DFT results

C on the Si site at the tetragonal MoSi$_{2}$(110)/O-terminated α-quartz SiO$_{2}$(0001) coincidence interface, Si replaced by a solute atom 1.6 Å from the interface, coverage one solute per 1.59 nm², 9 and 7 surface cells matched, relative rotation 19°, SiO$_{2}$ strained 4.4% and 4% by r2SCAN (remark: not checked against measurements; an idealized interface, with no sites tried inside the SiO2; the partner has distorted; the solute relaxes over 1 Å off that site) -> energy of the segregated solute minus that of the solute on a substitutional site in bulk MoSi$_{2}$ -1.21 eV
Ru substituting for Mo at the coincidence interface of tetragonal MoSi$_{2}$(110) with β-Si$_{3}$N$_{4}$(0001), Mo replaced by a solute atom 1.1 Å from the interface, coverage one solute per 0.53 nm², 3 and 1 surface cells matched, relative rotation 29.9°, Si$_{3}$N$_{4}$ strained 3.1% and 2.8% by r2SCAN (remark: not checked against measurements; an idealized interface, with no sites tried inside the Si3N4) -> energy of the segregated solute minus that of the solute on a substitutional site in bulk MoSi$_{2}$ -2.11 eV
Al_Mo at the (103)[010] symmetric tilt grain boundary in C11b MoSi$_{2}$, area per solute atom of 0.99 nm² by PBEsol (remark: not checked against measurements) -> solute binding energy at the most stable site relative to a substitutional site in bulk MoSi$_{2}$, negative if bound -0.54 eV
Cu substituting for Si at the coincidence interface of tetragonal MoSi2(110) with Ti-terminated TiN(111), one solute atom per 0.71 nm², matched at 4:9 surface cells, rotated by 0.1°, TiN strained by 0.9% and 0.6% by PBEsol (remark: not checked against measurements; an idealized interface, with no sites tried inside the TiN) -> solute binding energy at the most stable site relative to a substitutional site in bulk MoSi$_{2}$, negative if bound -0.31 eV
Si substituting for Mo at the coincidence interface of tetragonal MoSi2(110) with Ru(0001), one antisite atom per 1.24 nm², matched at 7:19 surface cells, rotated by 4.2°, Ru strained by 1.6% and 1.3% by PBEsol (remark: not checked against measurements; an idealized interface, with no sites tried inside the Ru; a lower structure may exist; a lower, rearranged form isn't counted) -> solute binding energy at the most stable site relative to a substitutional site in bulk MoSi$_{2}$, negative if bound -3.35 eV
Mn substituted for Mo at the coincidence interface of tetragonal MoSi$_{2}$(110) and the Ti(0001) surface, on the most compressed Mo site, 1 solute/0.71 nm², 4:9 surface cells, twisted by 0.1°, Ti strained by 2.8% and 2.5% in plane by r2SCAN (remark: not checked against measurements; an idealized interface, with no sites tried inside the Ti) -> energy of the segregated solute minus that of the solute on a substitutional site in bulk MoSi$_{2}$ -0.38 eV